At the r2SCAN level, SnSi4C (Imm2) (at 12 GPa) shows a density of states within about 0.2 eV of the Fermi level of 0.205 states/eV per atom.
At the PBEsol level, Ta2ZrV2N5 (P3m1) shows a resistivity at 300 K of 29 μΩ cm.
According to LDA, CdHg3Te4 (I-42m) (at 1 GPa) has a lowest optical phonon at the zone centre (negative if imaginary) of 18.12 cm⁻¹.
According to MACE-MPA-0 (machine-learned potential), TiSn3S5Se3 (R3m) has a volume of 24 Å³/atom.
At the r2SCAN level, rhombohedral In2LiNbO6 (R3, rhombohedral) shows a volume of 12 Å³/atom.
According to LDA, tetragonal BiI2O2Y (P4mm, tetragonal) has a lowest optical phonon at the zone centre (negative if imaginary) of 58.11 cm⁻¹, a mean electronic relative permittivity of 6.625, a long-wavelength refractive index (mean over directions) of 2.574 and a birefringence (extraordinary less ordinary index) of -0.338.
According to r2SCAN+D3(BJ), rhombohedral GeSbSe3 (R-3, rhombohedral) has an electron effective mass of 0.13 m_e.
According to MVS, orthorhombic BaSi2 (-3% uniaxial strain along [010]) has a calculated band gap of 1.2 eV. Experiment gives unstrained BaSi2 (orthorhombic BaSi2 type, Pnma) a band gap of 1.3 eV (300 K, indirect).
According to PBEsol, orthorhombic C2N2Nb3Ti (Pmm2, orthorhombic) has an elastic Debye temperature of 763.9 K.
At the r2SCAN level, Cd2Si3GeO10 (P-1) shows a calculated band gap of 3.6 eV.
According to AK13, CsCuCdS2 (Cmme) has an electron effective mass of 1.00 m_e.
At the MACE-MPA-0 (machine-learned potential) level, orthorhombic CaO8Sb2Sn (Cmmm, orthorhombic) shows a lowest optical phonon at the zone centre (negative if imaginary) of 99.67 cm⁻¹.